First-principles data

## gas-phase ZrCl$_3$⁺ production via e⁻ + ZrCl$_3$(OAc) → ZrCl$_3$⁺ + OAc + 2e⁻
CCSD(T)//ωB97X-D3(BJ) results
remark: not checked against measurements
thermodynamic threshold energy at 0 K: 13.32 eV